Simulation summary

r2SCAN+rVV10 run on monoclinic MnC6N6H8O2 in C2/m, monoclinic, neutral vacancy on the H sublattice (site 3 of 3), cell size N_atoms = 46 finished: total spin moment per cell = 11 μB, maximum site-projected spin moment = 4.383 μB
r2SCAN+rVV10 run on stannite Cu2HgSnTe4, Co replacing Hg, 1 of 4 replaced (remark: doubtful: the moment doesn't fit the electron count, so bands are partly filled on this k-mesh) finished: total spin moment per cell = 2.74 μB, maximum site-projected spin moment = 2.253 μB
HLE16 run on orthorhombic trivanadium heptoxide (V3O7) in Pmmn, orthorhombic, N replacing O (site 1 of 3), 1 of 28 replaced finished: total spin moment per cell = 3 μB, maximum site-projected spin moment = 1.294 μB
LDA run on CrO2 in Pnma, S substituting for O (site 2 of 2), 12.5% S (remark: doubtful: the k-mesh, or the interpolation on it, may be too coarse) finished: total spin moment per cell = 8.178 μB
optB86b-vdW run on orthorhombic ordered BaSe0.25Te0.75 in Cmmm, orthorhombic, Sb replacing Se, 1 of 4 replaced finished: total spin moment per cell = 0.999 μB, maximum site-projected spin moment = 0.245 μB
r²SCAN run on monoclinic Tl2CuAsO4 in P2_1, monoclinic, Si replacing As, 1 of 4 replaced finished: total spin moment per cell = 1 μB, maximum site-projected spin moment = 0.420 μB
r²SCAN run on L12 Pt3Sn, Co replacing Pt, 1 of 24 replaced (remark: doubtful) finished: total spin moment per cell = 2.279 μB
BEEF-vdW run on monoclinic RbSbO2 in C2/c, monoclinic, neutral Cu in an interstitial position, cell size N_atoms = 32 finished: total spin moment per cell = 1 μB, maximum site-projected spin moment = 0.125 μB
AM05 run on tetragonal CrTi2ZrN4 in I4/mmm, tetragonal, neutral vacancy on the Zr sublattice, cell size N_atoms = 32 (remark: doubtful) finished: total spin moment per cell = 9.952 μB
SCAN+rVV10 run on Al7P6As in Imm2, neutral Al-on-P antisite (site 2 of 3), 28-atom cell (remark: doubtful: the moment doesn't fit the electron count, so bands are partly filled on this k-mesh) finished: total spin moment per cell = 1.332 μB, maximum site-projected spin moment = 0.117 μB
r²SCAN run on GdMnGe2O7 in Cmme, F substituting for O (next to 2 Ge), 1 in 28 finished: total spin moment per cell = 45 μB, maximum site-projected spin moment = 6.931 μB
r²SCAN run on trigonal In2Al4P5Sb in P3m1, trigonal, neutral vacancy on the Al sublattice (site 4 of 4), cell size N_atoms = 36 (remark: doubtful: the moment doesn't fit the electron count, so bands are partly filled on this k-mesh) finished: total spin moment per cell = 2.111 μB, maximum site-projected spin moment = 0.418 μB
r²SCAN run on rhombohedral ScSbNi2O6 in R3, rhombohedral, Zn replacing Ni (site 2 of 2), 1 of 8 replaced finished: total spin moment per cell = 2 μB, maximum site-projected spin moment = 1.629 μB
r2SCAN+D3(BJ)-ATM run on NiAs-type barium oxide in P6_3/mmc, hexagonal, Br replacing O, x_Br = 6.25% (remark: doubtful) finished: total spin moment per cell = 0.092 μB, maximum site-projected spin moment = 0.003 μB
PBEsol run on trigonal Cs2ScCoBr6 in P-3m1, trigonal, neutral vacancy on the Br sublattice, cell size N_atoms = 30 finished: total spin moment per cell = 5.002 μB, maximum site-projected spin moment = 1.861 μB
r²SCAN run on orthorhombic Ag2BiO3 in Pnn2, orthorhombic, Br replacing O (site 1 of 3), 1 of 12 replaced finished: total spin moment per cell = 1 μB, maximum site-projected spin moment = 0.169 μB